First-principles data

With HSE06, we obtain for a Cu_Ag center in orthorhombic silver aluminum oxide (1 in 8) a lattice constant a of 5.474 Å, a lattice parameter b of 6.996 Å, a c-axis lattice parameter of 5.332 Å and an atomic volume change ΔΩ/Ω0 of -0.670 %.